CaCuOBr (R-3m, rhombohedral) by HSE → calculated minimum direct band gap 3.88 eV
ordered Ga0.5Al0.5Te (Pmn21, orthorhombic) by HSE → calculated minimum direct band gap 2.01 eV